formula, space group, case, theory, remark, result
orthorhombic TiHf2SrBa2O9, Cmmm, -, PBEsol, doubtful, directional harmonic mean hole mass ⟨1/m_h*⟩⁻¹ 1.428 mₑ
Ga2SeS, R3m, "sheet, 1 layer", HSE06@PBE, -, calculated band gap E_g 3.09 eV
cubic Sn3La4, I-43d, -, PBEsol, -, E_form -0.79 eV atom⁻¹
ZrSn3Se2S6, C2/m, -, r²SCAN+D3(BJ), -, average distance between Se and its 3 nearest neighbours 2.692 Å; average distance between S and its 3 nearest neighbours 2.582 Å